{"formula": "RbTl2Rh3F12", "sg": "R-3m", "xc": "r²SCAN", "effective mass of holes in the a–b plane [m_0]": 5.3}
{"formula": "tetragonal SrVMnP2", "sg": "I-4m2", "xc": "r²SCAN", "elastic tensor component C11 [GPa]": 132, "elastic tensor component C12 [GPa]": 32.6, "elastic tensor component C13 [GPa]": 38.6, "elastic tensor component C33 [GPa]": 93.6, "elastic tensor component C44 [GPa]": 27.4, "elastic tensor component C66 [GPa]": 52.6}
{"formula": "hexagonal BaCaReN3", "sg": "P63/mmc", "xc": "r²SCAN", "energy separation ΔE to the next valence band [eV]": 0.00}
{"formula": "tetragonal TiCu2Zn3", "sg": "P4/mmm", "xc": "r²SCAN", "(ρλ)_max (worst transport axis) [×10⁻¹⁶ Ω m²]": 26.0}